Simulation summary

Calculations on a 2D sheet of MoTiS4 (#8) (thickness 1 layer) with r2SCAN+rVV10 yield a workfunction of 6.3 eV.